Calculated properties

Calculations on the (010) face of monoclinic Y<sub>5</sub>LaSb<sub>6</sub> (C2/m, no. 12) (19.6 Å thick layer) with optPBE-vdW yield a density of states within about 0.2 eV of the Fermi level of 0.242 states/eV per atom.

With rev-vdW-DF2, we obtain for tetragonal Sn<sub>2</sub>PdSc<sub>3</sub> (P4/mmm, no. 123) a density of states within about 0.4 eV of the Fermi level of 0.832 states/eV per atom.

With r²SCAN, we obtain for rhombohedral NiPdCo<sub>3</sub> (R3m, no. 160) a net moment of 1.30 μB per atom.

With SevenNet-0 (machine-learned potential), we obtain for the (110) surface of Sc2NiAl (P4/mmm) (4.5 Å film) a surface energy of 1.22 J/m².